DFT results

Compound & Space group & Theory & Result \\
\hline
Na$_{2}$H$_{2}$S$_{3}$O$_{10}$F$_{2}$ & P1 & r²SCAN+rVV10 & D$_{calc}$ 2.29 g/cm3; decomposition energy (negative if stable) 26 meV atom⁻¹; cohesive energy (E$_{coh}$) 4.10 eV/atom \\
GeH$_{3}$Cl & Cmc2$_{1}$ & rev-vdW-DF2 & D$_{calc}$ 2.28 g/cm3; decomposition energy (negative if stable) 84 meV atom⁻¹ \\
ReTiK$_{2}$O$_{6}$ & Fm$\bar{3}$m & PBE & E$_{form}$ -2.16 eV/atom \\
V$_{2}$O$_{5}$P & I4$_{1}$/amd & a test of r²SCAN+U's magnetic order (no splitting calculated) & mean AM spin splitting at the HSE06 level 0.000 eV \\